Calculated properties

When Sb_P (site 2 of 3) in In6P5As (space group P-4m2, No. 115) (1-in-10 replacement) is calculated with DFT (r2SCAN), the substitutional energy is 0.58 eV.

We ran r2SCAN+D3(BJ)-ATM on Bi substituting for Se in Ba3In2O5Se (space group P4/mmm) (1 in 4) and found that its substitutional energy is 3.34 eV.

When Re substituting for Al (site 1 of 2) in D022 TaAl3 (space group I4/mmm) (1 in 27) is calculated with vdW-DF3-opt1 (remark: doubtful: it includes the strain energy of another functional's geometry), the substitutional energy is 1.61 eV.

We ran DFT (r2SCAN) on W_Ru in Ru2Al3 (space group I4/mmm, No. 139) (1-in-10 replacement) and found that its substitutional energy is 2.43 eV.

When Mn_Fe in Nb2Fe (space group I4/mcm, No. 140) (1-in-8 replacement) is calculated with DFT (r2SCAN), the substitutional energy is 0.24 eV.

When Mn substituting for Cu in AgCuAl6 (space group Fm-3m) (1 in 4) is calculated with N12 (remark: doubtful: it includes the strain energy of another functional's geometry), the substitutional energy is -0.26 eV.

When Nb_In in InGaS3 (space group P6_1, No. 169) (1-in-6 replacement) is calculated with MS-PBEl (remark: doubtful: it includes the strain energy of another functional's geometry), the substitutional energy is 0.04 eV.

When Cu substituting for Zn (site 3 of 4) in Hg3Zn5Te8 (space group Cm) (1 in 10) is calculated with WC (remark: doubtful: it includes the strain energy of another functional's geometry), the substitutional energy is 1.14 eV.

When Pd_Ru in rutile ruthenium oxide (1-in-8 replacement) is calculated with PET-MAD-S 1.6 (machine-learned potential), the substitutional energy is 1.98 eV.

When Cd_Al (5-fold site) in BaZnAl3 (space group I4mm, No. 107) (1-in-15 replacement) is calculated with DFT (PBEsol), the substitutional energy is 0.20 eV.

When Se substituting for Zn (site 3 of 3) in alpha-Zn3P2 (space group P42/nmc) (1 in 24) is calculated with PET-MAD-S 1.6 (machine-learned potential), the substitutional energy is 1.78 eV.

When Ge_As in Ba2CdAsBi (space group Cmc2_1, No. 36) (1-in-6 replacement) is calculated with hybrid DFT (HSE06) (remark: doubtful: it includes the strain energy of another functional's geometry), the substitutional energy is 1.87 eV.

When In_Zn (8-fold site) in Ca4Zn3Sn (space group R-3m, No. 166) (1-in-12 replacement) is calculated with hybrid DFT (HSE06), the substitutional energy is -0.84 eV.

When Ir_Cr in TaCr2 (space group Fd-3m, No. 227) (1-in-16 replacement) is calculated with optB86b-vdW (remark: doubtful: it includes the strain energy of another functional's geometry), the substitutional energy is -0.61 eV.

When Zr_Ta in TaVPd6 (space group P4/mmm, No. 123) (1-in-4 replacement) is calculated with DFT (r2SCAN), the substitutional energy is -1.47 eV.

We ran hybrid DFT (HSE06) on Au substituting for Ru in Nb6MoRu (space group I4/mmm) (1 in 4) and found that its substitutional energy is 1.35 eV.